{"compound": "H-passivated Ge(100)-2×1 with each dimer atom bonded to one H", "system": "reaction Ge-H* + Ge2H6 → Ge-GeH2(GeH3)* + H2, simulation cell cross-section 1.28 nm²", "method": "r²SCAN+rVV10", "length of the new Ge-Ge bond in the product [Å]": 2.43}
{"compound": "bare Si0.5Ge0.5(001)-2×1 surface, epitaxially strained to silicon (−2.0%)", "system": "reaction GeH4(g) → GeH3* + H* (dissociative adsorption) at the two atoms of one dimer (bare Ge and bare Ge), periodic surface cell, 2.36 nm²", "method": "r²SCAN+rVV10", "remark": "one random arrangement of the alloy", "length of the new Ge-Ge bond in the product [Å]": 2.41, "length of the new H-Ge bond in the product [Å]": 1.54}